First-principles data

AlF<sub>4</sub>Rb (P4/mbm) | DFT (PBE) | formation energy -3.33 eV/atom
CaGe<sub>6</sub>N<sub>8</sub> (Imm2) | PET-MAD-S 1.6 (machine-learned potential) | formation energy -0.32 eV/atom
CdCu<sub>2</sub>O<sub>4</sub>Zn (Pm) | DFT (PBE) (remark: doubtful: it includes the strain energy of another functional's geometry) | formation energy -0.72 eV/atom
ordered Ga<sub>0.5</sub>Sc<sub>0.5</sub>N (P4/mmm) | RPBE | formation energy -0.71 eV/atom
Nb<sub>2</sub>Se<sub>5</sub>Te<sub>3</sub>W<sub>2</sub> (P3m1) | rev-vdW-DF2 | formation energy -0.51 eV/atom
BaN<sub>8</sub>Si<sub>6</sub> (Imm2) | PET-OMat-S (machine-learned potential) | formation energy -1.18 eV/atom
NbO<sub>6</sub>Sr<sub>2</sub>Ti (P4/mmm) | DFT (r2SCAN) | formation energy -3.34 eV/atom
Co<sub>2</sub>RuSi<sub>6</sub> (Immm) | DFT (r2SCAN) (remark: doubtful: it includes the strain energy of another functional's geometry) | formation energy -0.35 eV/atom